Crystal & Symmetry & Case & Functional & Remark & Result \\
\hline
AsCa$_2$Cu$_2$Sb & P$\bar{6}$m2 & - & DFT (r2SCAN) & - & length of lattice vector a 4.305 Å; c lattice constant 8.093 Å; ρ 5.164 g/cc; average nearest-neighbor distance 2.708 Å; shortest interatomic distance 2.485 Å \\
Ga4P2AsSb & Pm & - & DFT (r2SCAN) & - & length of lattice vector a 6.953 Å; lattice parameter b 4.012 Å; c lattice constant 6.964 Å \\
Ge-III & - & Co$_{\mathrm{Ge}}$ (site 1 of 2), 1 out of 48 & DFT (r2SCAN) & - & length of lattice vector a 5.934 Å; c lattice constant 7.090 Å; average nearest-neighbor distance at the 4-coordinate dopant site 2.333 Å; ΔV$_{atom}$/V$_{atom}$ -0.847 % \\
CGeSi$_6$ & Amm2 & Sn$_{\mathrm{Si}}$ (next to 1 C), 1 out of 24 & DFT (r2SCAN) & - & length of lattice vector a 3.691 Å; lattice parameter b 7.458 Å; c lattice constant 10.51 Å; mean dopant–nearest-neighbour distance 2.259 Å; ΔV$_{atom}$/V$_{atom}$ 2.111 % \\
HfMgO$_6$Y$_2$ & P2$_1$/c & N$_{\mathrm{O}}$ (site 3 of 3), 1 out of 24 & hybrid DFT (HSE06) & - & length of lattice vector a 5.390 Å; lattice parameter b 5.644 Å; c lattice constant 9.564 Å; average nearest-neighbor distance at the 4-coordinate dopant site 2.259 Å; ΔV$_{atom}$/V$_{atom}$ 0.816 % \\
C$_3$NS$_4$Y$_8$ & R$\bar{3}$m & - & DFT (r2SCAN) & - & length of lattice vector a 7.389 Å; c lattice constant 18.94 Å \\
B$_3$GaN$_2$P$_2$ & Cm & In$_{\mathrm{Ga}}$ (3-fold site), 1 out of 4 & r2SCAN+D3(BJ) & doubtful: a label or description may not fit the structure that was computed & length of lattice vector a 12.18 Å; lattice parameter b 2.898 Å; c lattice constant 10.17 Å \\
Al$_2$Ga$_3$InN$_6$ & P3m1 & Hg$_{\mathrm{Ga}}$ (site 1 of 3), 1 out of 12 & DFT (r2SCAN) & - & length of lattice vector a 3.226 Å; c lattice constant 15.88 Å; average nearest-neighbor distance at the 4-coordinate dopant site 2.212 Å; ΔV$_{atom}$/V$_{atom}$ 1.604 % \\
FeNi$_4$Pt$_4$ & I4/mmm & - & DFT (r2SCAN) & - & length of lattice vector a 7.863 Å; c lattice constant 3.780 Å; ρ 15.22 g/cc; average nearest-neighbor distance 2.522 Å; shortest interatomic distance 2.515 Å \\
Br$_4$I$_2$K$_2$Te & I4/m & - & DFT (r2SCAN) & - & length of lattice vector a 7.630 Å; c lattice constant 11.55 Å \\
Pb$_5$S$_4$Se$_4$Sn$_3$ & Pmm2 & Al$_{\mathrm{Sn}}$ (site 3 of 3), 1 out of 6 & DFT (r2SCAN) & - & length of lattice vector a 5.984 Å; lattice parameter b 5.995 Å; c lattice constant 12.11 Å; average nearest-neighbor distance at the 6-coordinate dopant site 2.781 Å; ΔV$_{atom}$/V$_{atom}$ -1.692 % \\
Cs6Fe2O5 & Cm & Al substituting for Fe (site 1 of 2), 1 in 4 & DFT-PBEsol & - & length of lattice vector a 7.409 Å; lattice parameter b 12.09 Å; c lattice constant 7.271 Å; average nearest-neighbor distance at the 3-coordinate dopant site 1.768 Å; ΔV$_{atom}$/V$_{atom}$ 0.843 % \\
As$_2$Sc$_5$Se$_2$ & Cmce & Lu$_{\mathrm{Sc}}$ (next to 4 As and 2 Se), 1 out of 20 & DFT (r2SCAN) & - & length of lattice vector a 13.54 Å; lattice parameter b 7.236 Å; c lattice constant 7.242 Å; average nearest-neighbor distance at the 6-coordinate dopant site 2.775 Å; ΔV$_{atom}$/V$_{atom}$ 0.685 % \\
Hf$_2$PtSe$_3$Te$_3$ & - & free-standing 2D crystal & DFT (r2SCAN) & - & length of lattice vector a 3.885 Å; lattice parameter b 19.68 Å; thickness t measured between outermost atomic centres 3.618 Å \\
AgF$_4$Pt & Fmmm & - & DFT-PBEsol & - & length of lattice vector a 7.999 Å; lattice parameter b 8.007 Å; c lattice constant 10.54 Å \\
Cr$_3$GaMn$_2$S$_8$ & R$\bar{3}$m & Cu$_{\mathrm{Mn}}$, 1 out of 4 & DFT (r2SCAN) & - & length of lattice vector a 7.095 Å; c lattice constant 17.52 Å; average nearest-neighbor distance at the 4-coordinate dopant site 2.309 Å; ΔV$_{atom}$/V$_{atom}$ -1.957 % \\